DFT results

zirconium nitride (Fm3̄m, No. 225), Na impurity, chemical-potential range limited by precipitation of the pure elements or by vacancies forming spontaneously, without other compounds as competing phases by PBEsol on r2SCAN geometries (remark: the same calculation in r2SCAN missed its lab check) -> equilibrium activation energy Q for diffusion via Zr vacancies in the Zr-rich limit, measured from its lowest-energy site 6.95 eV, N-rich equilibrium activation enthalpy of diffusion via V_Zr, with its most stable site as the zero of energy 3.98 eV